[HSEsol] Y3FeSb [Pm-3m]: lowest q = 0 optical phonon frequency ν_opt (minus sign if imaginary) = 79.62 cm-1
[GAM] InGa3AlSb5 [R3m], +2% (0001) biaxial strain: lowest q = 0 optical phonon frequency ν_opt (minus sign if imaginary) = 29.86 cm-1
[HSE06 hybrid DFT] Lu3GeSe2 [Immm], cell parameters taken from Sc3GeSe2: lowest q = 0 optical phonon frequency ν_opt (minus sign if imaginary) = 75.39 cm-1
[MACE-MPA-0+D3(BJ) (machine-learned potential)] In3Ga5P2As6 [R3m], +0.8% biaxial strain in the (0001) plane: lowest q = 0 optical phonon frequency ν_opt (minus sign if imaginary) = 24.85 cm-1